| Crystal | System | Theory | S height above the topmost atoms of the clean surface [angstrom] | Minimum S–Si interatomic distance [angstrom] | Minimum S–Zr interatomic distance [angstrom] | net Bader charge of S [e] |
|---|---|---|---|---|---|---|
| TS geometry for migration of atomic sulfur into the ZrSi2(021) surface terminated by Si | axes c < a < b, 1.6 S atoms/nm², between its most stable site on the surface and that up to 2.58 Å deep | rev-vdW-DF2 | -2.26 | 2.17 | 2.45 | -1.37 |